r2SCAN+rVV10 on r2SCAN geometries run on Ni_i in amorphous Y2Si2O7, charge 0, mean over cells (remark: not checked against measurements; a learned potential made the glass; may be too low, as a lower state was found) finished: energy barrier to migrate 10 Å from the most stable site = 1.76 eV
PBEsol run on SiO2(101) (α-cristobalite, 4.9 single silanols/nm²), band of the O-H stretch of OH bonded to Hf (the 2nd highest in wavenumber of 3 such; one mode per cell) at the reacting site before the step Hf-O-H* + ZnEt2 → Hf-O-ZnEt* + C2H6 (earlier: HfCl4 binds at O-H and loses Cl as HCl, then H2O replaces the grafted group's Cl with OH, releasing HCl (three times)), 1.6 nm² cell (remark: such values missed their lab check in r2SCAN+rVV10) finished: band position (harmonic approximation) = 3752 cm^-1
r2SCAN+rVV10 run on Sn(NMe2)4 adsorbed on bare GaAs(110), coverage 0.74 per nm², intact (remark: partly dissociated, with a bond stretched by over 18%) finished: adsorption-induced deformation energy of the surface = 1.35 eV, distortion energy of the adsorbate, E_dist,ads = 2.40 eV, ΔE_int of the deformed adsorbate and slab = -6.01 eV, nonlocal correlation contribution to the adsorption energy (dispersion) = -0.89 eV
r2SCAN run on Si2Ta (P6222), point defect Fe_Ta (remark: not checked against measurements) finished: solution energy of Fe relative to bulk Fe and bulk Ta = 2.20 eV
r2SCAN+rVV10 run on amorphous SiOₓ with x = 1.5 (modelled as Si44O66), one NH3 molecule, at one cell's lowest site, centred 2.2 Å from the nearest atom of the undisturbed glass, closest contact N to Si 1.96 Å, at rest (remark: the glass is a bond-switching model) finished: guest harm. vib. freq. (7th highest, glass fixed) = 850 cm^-1, guest harm. vib. freq. (8th highest, glass fixed) = 780 cm^-1, guest harm. vib. freq. (9th highest, glass fixed) = 450 cm^-1, guest harm. vib. freq. (10th highest, glass fixed) = 280 cm^-1, guest harm. vib. freq. (11th highest, glass fixed) = 250 cm^-1, guest harm. vib. freq. (12th highest, glass fixed) = 220 cm^-1
r2SCAN+rVV10//rev-vdW-DF2 run on elementary step CH2CHCHCH2* → CH2CHCCH2* + H* on O-covered Rh(211) with 5.6 preadsorbed O atoms per nm², 1.07 nm² cell (remark: the same calculation in rev-vdW-DF2 missed its lab check on clean surfaces' barriers; the layer rearranges into a higher form than its reference, and a lower one may exist; the search may have missed a lower arrangement of the layer; any barrier to entering the layer is left out; the slab's lower magnetic state isn't used) finished: transition-state energy referenced to the vapour-phase reactant = -1.47 eV
RPBE//rev-vdW-DF2 run on reaction SiH4* + F* → SiH3* + HF* on Si/Ti-terminated C54-TiSi2(131) (axes a < b < c) (remark: a lower path, on which other bonds change too, may exist) finished: barrier height from the separately adsorbed reactants = 1.87 eV
PBEsol on r2SCAN geometries run on Si(100)-(2×1), with one F on each dimer atom, one impact of a neutral 25 eV Kr atom, incident along the normal, aimed at a point 0.1 Å from the highest Si atom, on a line that passes 0.59 Å from F 1.5 Å above the top and 0.10 Å from Si at the top, slab at 0 K, at the moment of the greatest force on the projectile (remark: not checked against measurements; one trajectory, not a mean) finished: potential energy with respect to the substrate at rest and the projectile at infinite separation = 5.35 eV
LC-ωPBE-D3(BJ)/SMD//B3LYP-D4 with no outer waters and a literature proton hydration energy run on cathodic half-reaction [Cu(C9H6NO)(H2O)4]⁺ + e⁻ → [Cu(C9H6NO)(H2O)] + 3 H2O in aqueous medium, ligand, in any protonation state: 8-hydroxyquinolinate (remark: the same calculation in ωB97M-V/SMD missed its lab check; the method's mean absolute error on like measurements is 0.44 V) finished: standard half-cell reduction potential versus SHE = 0.29 V
harmonic transition-state theory on rev-vdW-DF2 run on Cl transfer to the surface (SiHCl3* → SiHCl2* + Cl*) on the Si-terminated NbSi2(10-12) slab with a preadsorbed F layer of 16.3 atoms nm⁻², 1.53 nm² cell (remark: this method missed its lab check on clean surfaces' barriers; the surface itself rearranges; the layer has a lower arrangement that the search missed; the barrier may be too high, as the path starts above the reactants' lowest state; the layer rearranges into a higher form than its reference, and a lower one may exist; may include a further rebuilding of the surface) finished: log10 of the forward rate coefficient in s⁻¹ at 200 °C = -33.1, log10 of the forward rate coefficient in s⁻¹ at 300 °C = -25.3, log10 of the forward rate coefficient in s⁻¹ at 400 °C = -19.8
harmonic transition-state theory on r2SCAN+rVV10//rev-vdW-DF2 run on reaction Ni(tmeda)(C2H5)Cl* → Ni(tmeda)(C2H4)Cl* + H* on Al-terminated NiAl(100), tmeda: tetramethylethylenediamine (remark: the same calculation in rev-vdW-DF2 missed its lab check on barriers; a bond is so stretched that an adsorbate may be little more than its pieces; the path may rise further; only an estimate, as no saddle converged) finished: log10 of the reverse rate constant in s⁻¹ at 300 °C, per site at unit coverages = 1.2
r2SCAN run on ordered Ga0.75Al0.25P (P-43m), point defect Re_Ga, an ordered alloy finished: nearest-neighbour Re–P distance, charge state +2 = 2.32 Å, displacement of Re from the lattice site in charge state +2 = 0.02 Å, nearest-neighbour Re–P distance, charge state +1 = 2.32 Å, displacement of Re from the lattice site in charge state +1 = 0.01 Å, nearest-neighbour Re–P distance, charge state 0 = 2.31 Å, displacement of Re from the lattice site in charge state 0 = 0.01 Å
PBEsol ΔSCF on r2SCAN geometries run on monoclinic ZrO2 (P21/c), F on O's site next to Ga on Zr's site, charge 0, on the O site with 3 Zr at 2.05 to 2.16 Å, atom: Zr with 6 O at 2.04 to 2.25 Å and 1 F at 2.19 Å, 2.2 Å from the defect (remark: such values missed their lab check, which had only other elements) finished: Zr 3d binding energy shift with respect to the pristine bulk = 0.26 eV
r2SCAN ΔSCF run on amorphous Ga-Zn-O with Ga:Zn = 1:5, Zn atom (neighbours O at 1.92, 1.94, 1.96 and 2.05 Å; nearest metal Ga at 2.73 Å), defect-free, quenched sample 6 (remark: not checked against measurements; a learned potential made the glass) finished: Zn 2p binding energy relative to the average for zinc in the defect-free film = 0.15 eV
r2SCAN run on PtAl2 (Fm-3m), interstitial B, B takes a site of Pt and pushes that atom out, under 1 bar each of B2H6 and H2, if no compound forms (remark: not checked against measurements; the lowest interstitial has a host atom off its site, which may take a high barrier to reach; in the undisturbed crystal it would dissolve less, bind to vacancies much more strongly and perhaps move faster; beyond the dilute limit, so only a formal value) finished: log₁₀ c_eq (dissolved B atoms per host atom, T = 800 °C) = -0.4
HSE06 run on a-ZrO2/a-SiO2 interface with a nearby oxygen vacancy, 2.0 Å into the amorphous ZrO2 from interface 2, at a site bonded to 3 Zr (remark: one site in one model; a metastable level; the glass itself may hold the carrier; not converged with the cell's size; this method missed its lab check) finished: (+1/0) charge transition level above the VBM of amorphous ZrO2 = 4.54 eV, depth of the (+1/0) defect level below the conduction band edge of amorphous ZrO2 = 0.52 eV, (+1/0) charge transition level above the VBM of amorphous SiO2 = 5.04 eV, depth of the (+1/0) defect level below the conduction band edge of amorphous SiO2 = 2.44 eV